{"compound": "K3BP2", "space_group": "C2/c", "method": "hybrid DFT (HSE06)", "calculated E_g [eV]": 2.43}
{"compound": "Zn2Ag2Y", "space_group": "I4/mmm", "system": "-1.2% biaxial strain parallel to (110)", "method": "hybrid DFT (HSE06)", "calculated E_g [eV]": 0.00}
{"compound": "ordered AlP0.4As0.4Sb0.2", "space_group": "R3m", "method": "PBE0", "calculated E_g [eV]": 1.57}
{"compound": "ordered Mg0.5Zn0.5O", "space_group": "P4/mmm", "system": "+1% [110] uniaxial strain", "experimental value": "Mg0.5Zn0.5O (alloy): band gap 4.5 eV (film, metastable solid solution)", "method": "DFT (LDA)", "calculated E_g [eV]": 1.71}
{"compound": "GaPtLi", "space_group": "P6_3/mmc", "method": "optB88-vdW", "calculated E_g [eV]": 0.00}
{"compound": "La2SeO5", "space_group": "Aem2", "system": "at a pressure of 2 GPa", "method": "TPSSh", "calculated E_g [eV]": 4.40}
{"compound": "YLiS2", "space_group": "I4_1/amd", "method": "r2SCAN+D3(BJ)-ATM", "calculated E_g [eV]": 2.38}
{"compound": "Pb3Te4", "space_group": "R-3m", "method": "N12", "calculated E_g [eV]": 0.00}